crystal  system  method  remark  out-of-plane polar offset Δz(cation–anion) at cation plane 2 [Å]  out-of-plane polar offset Δz(cation–anion) at cation plane 3 [Å]  out-of-plane polar offset Δz(cation–anion) at cation plane 4 [Å]  out-of-plane polar offset Δz(cation–anion) at cation plane 5 [Å]  out-of-plane polar offset Δz(cation–anion) at cation plane 6 [Å]  out-of-plane polar offset Δz(cation–anion) at cation plane 7 [Å]
(001)-oriented polar orthorhombic Hf₀.₅Zr₀.₅O₂ (space group Pca2_1) between short-circuited titanium-terminated TiN(111) electrodes  8 cation planes thick, ordered alloy, rock-salt TiN strained to fit the film, abrupt single-domain model, polarization counted from cubic fluorite, polarized from bottom to top, with one added H atom between cation planes 1 and 2 from the bottom, one per 79 Å², neutral cell, planes counted from the interface that the polarization points away from  r²SCAN+rVV10  not checked against measurements; the defect may be spread over several sites; the film became distorted at an interface  0.31  0.26  0.26  0.26  0.26  0.17